Computed values

Q: What does DD-RSH-CAM give for a Mg_Cu center in Cu2O in Pn-3m (remark: a further charge may be stable; this method missed its lab check)?
A: The max. stable charge state q is 1 e and the lowest charge state that is stable is 0.00 e.